Within r²SCAN, MgCd3(SeO3)4 (P-1) is found to have an electron density of states mass of 3.0 m_e, an effective density of conduction states at 300 K of 1.3e+20 per cm³, a distance to the next conduction band of 0.20 eV, a hole mass of 5.5 m_e, a hole density of states mass of 5.9 m_e and an effective density of valence states at 300 K of 3.6e+20 per cm³.

Sr2Mg6Ag3 (P-62m) was studied in r²SCAN, where its reflectance (450 nm) equals 74 %, its reflectance (550 nm) equals 81 %, its reflectance (633 nm) equals 83 % and its reflectance (650 nm) equals 83 %.

Within r²SCAN+SOC, 2H-InCuO2 (P63/mmc) is found to have a valence spin splitting of 0.00 meV, a valence spin splitting coefficient α of 0.00 eV Å, a conduction spin splitting of 0.00 meV and a conduction spin splitting coefficient α of 0.00 eV Å.

MnCoO4 (P2/m) was studied in r²SCAN+U+rVV10, where its hole mass within layers equals 2.6 m_e, its hole density of states mass equals 6.6 m_e, its effective density of valence states at 300 K equals 4.2e+20 per cm³, its distance to the next valence band of its spin equals 0.18 eV and its distance to the valence top of the other spin equals 0.13 eV.